{"formula": "Mg5Ag", "sg": "P4/mmm", "xc": "DFT-r2SCAN", "states at the Fermi level per eV per atom of its element (Ag 4d)": 0.029}
{"formula": "filled skutterudite TbRu4P12", "case": "Ru-99 Mossbauer data", "xc": "DFT-r2SCAN", "isomer shift against Ru metal (Ru) [mm/s]": -0.19, "quadrupole coupling (Ru) [mm/s]": 0.68, "field gradient Vzz (Ru) [×10²¹ V/m²]": 8.73, "field gradient's asymmetry (Ru)": 0.00}
{"formula": "MgIn2Se4", "sg": "Fd-3m", "xc": "r²SCAN+rVV10 shifted to the HSE06 gap", "direct absorption at 589 nm [per μm]": 0.28, "efficiency of an ideal solar cell 0.5 μm thick by direct absorption [%]": 15.2}
{"formula": "Y4Pd3Sn", "sg": "#25", "xc": "DFT-r2SCAN", "energy of formation [eV/atom]": -0.9}
{"formula": "TlCaBrCl2", "sg": "#63", "xc": "r²SCAN+rVV10", "mean Bader charge (Tl) [e]": 0.74, "mean Bader charge (Ca) [e]": 1.58, "mean Bader charge (Br) [e]": -0.73, "mean Bader charge (Cl) [e]": -0.79}
{"formula": "Ac(CN2)I", "sg": "#11", "xc": "DFT-r2SCAN", "energy of formation [eV/atom]": -1.2}
{"formula": "BaCu2Si", "sg": "#63", "xc": "DFT-r2SCAN", "nearest neighbours (Cu–Si) [Å]": 2.35, "nearest neighbours (Ba–Si) [Å]": 3.34}
{"formula": "La2Rh4Zn3", "sg": "#64", "xc": "DFT-r2SCAN", "colour CIELAB (L*)": 79, "colour CIELAB (a*)": -1, "colour CIELAB (b*)": 2, "colour CIELAB (C*)": 2}
{"formula": "K2V8O21", "sg": "#12", "xc": "DFT-r2SCAN", "hole mass (along b) [m_e]": 2.7, "hole mass (along a) [m_e]": 16}
{"formula": "Sc6Co5Ga", "sg": "#71", "xc": "DFT-r2SCAN", "nearest neighbours (Sc–Co) [Å]": 2.70, "nearest neighbours (Sc–Ga) [Å]": 2.83}
{"formula": "PuAsOSe2", "sg": "#49", "xc": "DFT-r2SCAN", "energy of formation [eV/atom]": -1.6}
{"formula": "C16H10ClNO2", "sg": "#2", "xc": "r²SCAN+rVV10", "electrons per atom (filled shells, C 2p)": 2.7, "band centre from the valence band top (filled shells, C 2p) [eV]": -4.61, "electrons per atom (filled shells, H 1s)": 0.7, "band centre from the valence band top (filled shells, H 1s) [eV]": -5.44, "electrons per atom (filled shells, O 2p)": 4.3, "band centre from the valence band top (filled shells, O 2p) [eV]": -3.99}
{"formula": "Y2PtS", "sg": "R-3m", "xc": "DFT-r2SCAN", "permittivity at 633 nm (ε1)": -0.18, "permittivity at 633 nm (ε2)": 6.7}
{"formula": "Y(SeO3)F", "sg": "P21/c", "xc": "r²SCAN shifted to the HSE06 gap", "onset of direct absorption at 1 per μm [eV]": 6.01, "theoretical onset above band gap [eV]": 0.17, "onset of direct absorption at 10 per μm [eV]": 6.07, "direct absorption at 589 nm [per μm]": 0.00, "efficiency of an ideal solar cell 0.5 μm thick by direct absorption [%]": 0.0}
{"formula": "Tl2Zr(BO3)2", "sg": "#166", "xc": "r²SCAN+rVV10", "shear modulus [GPa]": 29.1, "Young's modulus [GPa]": 76.4, "Poisson ratio": 0.31, "density [g/cm³]": 6.68, "hydrostatic bulk modulus [GPa]": 47.2, "universal anisotropy index": 7.3}
{"formula": "CaY2AgAu2In3", "sg": "#38", "xc": "DFT-r2SCAN", "shear modulus [GPa]": 34.3, "Young's modulus [GPa]": 89.6, "Poisson ratio": 0.31, "density [g/cm³]": 8.52, "hydrostatic bulk modulus [GPa]": 76.2, "universal anisotropy index": 2.1}